{"compound": "alpha-bismuth telluride", "system": "point defect Zr_Bi", "method": "r²SCAN+rVV10", "Bader charge of the Zr atom in charge state +1 [e]": 1.83}
{"compound": "β-ZrF₄(100) with one added ZrF₄ unit", "system": "added Zr atom (originally bonded to 6 F) carrying 1 en (en = ethylenediamine), lateral cell area of 1.54 nm²", "method": "r²SCAN+rVV10", "q_Bader(Zr) [e]": 2.80, "summed ligand Bader charge [e]": 0.29, "outward displacement of the Zr atom [angstrom]": 0.00, "length of the shortest bond between Zr and a surface atom [angstrom]": 2.00, "number of bonds still linking the Zr atom to the surface": 4}